{"compound": "C45H27EuO6", "space_group": "#1", "method": "r²SCAN+rVV10", "electrons per atom (filled shells, C 2p)": 2.7, "band centre from the Fermi level (filled shells, C 2p) [eV]": -5.30, "electrons per atom (filled shells, O 2p)": 4.6, "band centre from the Fermi level (filled shells, O 2p) [eV]": -4.25}
{"compound": "Y3ReB7", "space_group": "#63", "method": "DFT-r2SCAN", "reflectance (450 nm) [%]": 37, "reflectance (550 nm) [%]": 41, "reflectance (633 nm) [%]": 41, "reflectance (650 nm) [%]": 41}
{"compound": "Ra3CoNb2O9", "space_group": "#164", "method": "r²SCAN+U", "volume [Å³ per atom]": 14.3}
{"compound": "CaInAs", "space_group": "#129", "method": "r²SCAN+rVV10", "bulk modulus [GPa]": 42}